First-principles data

[r2SCAN+rVV10] phosphosilicate glass with one P to eight Si (modelled as Si32P4O74), reaction P-O + H2O → P-OH + H-O of one molecule with one P-O bond, at one 1.56 Å bond picked for a low transition state, with the attacked P bonded to 4 O, and the leaving O to 1 P and 1 Si at an angle of 153° to the bond, at the transition state (remark: the glass is a bond-switching model; other bonds change too; the highest of 2 saddles; the H passes by way of another atom; a higher saddle may lie on the way): distance from the attacked P to the leaving O = 2.33 Å, distance from the attacked P to the molecule's O = 1.55 Å, distance from the molecule's O to the transferred H = 3.17 Å, distance from the leaving O to the transferred H = 1.68 Å
[r2SCAN+rVV10] amorphous Si28B6P4O75 (BPSG, 3 B : 2 P : 14 Si), reaction P-O + H2O → P-OH + H-O of one molecule with one P-O bond, transition-state structure at a typical bond of length 1.57 Å, where the P under attack has 4 O neighbors and the departing O has 1 P and 1 Si, at 127° to the bond (remark: the glass is a bond-switching model; other bonds change too; the highest of 3 saddles; the H passes by way of another atom; a higher saddle may lie on the way): distance from the attacked P to the leaving O = 2.26 Å, distance from the attacked P to the molecule's O = 1.60 Å, distance from the molecule's O to the transferred H = 3.23 Å, distance from the leaving O to the transferred H = 1.71 Å